Computed values

OFR2 predicts that Np4AsP3 in Im-3m (remark: doubtful: it includes the strain energy of another functional's geometry) has an energy of mixing ΔE_mix (reference states: NpAs and NpP, both in space group Pm-3m) of 10.62 meV per atom.